formula  space group  system  method  remark  transition level ε(2+/0) measured from the VBM [eV]  transition level ε(2+/0) measured down from the CBM [eV]  transition level ε(0/2-) measured from the VBM [eV]  transition level ε(0/2-) measured down from the CBM [eV]
Zn4Se3S  P-43m, no. 215  vacant Se site (Va_{Se})  r2SCAN with HSE06 band edges  further charges may be stable  1.40  1.18  2.31  0.28